DFT results

| Formula | Symmetry | Method | Heat of formation [eV per atom] |
|---|---|---|---|
| tetragonal Hg4SSeTe2 | #121 | PBEsol | -0.16 |
| orthorhombic mercury tin bismuth phosphide HgSnBiP | #24 | PET-OMat-S (machine-learned potential) | 0.13 |
| rhombohedral scandium tin nitride Sc2SnN | #166 | r2SCAN | -1.41 |
| CaSiSeO6 | P312 | RPA@r2SCAN | -2.16 |